{"formula": "surface-fluorinated monoclinic HfO2(-111) (F coverage: 18.3 atoms/nm²)", "case": "reaction Hf(C2H5)2* + F* + C2H6(g) → Hf(C2H5)3* + HF(g) at a top Hf atom (originally bonded to 6 F; already out on the surface, 6.3 Å from its lattice site), on a reconstructed surface, cell area 1.31 nm²", "xc": "HSE06-D3(BJ)//r²SCAN+rVV10", "remark": "not checked against measurements; the surface has many rebuilt forms, and lower ones may exist; the surface is metastable, as it has a lower form", "ligand uptake energy (negative = exothermic) [eV]": 2.47}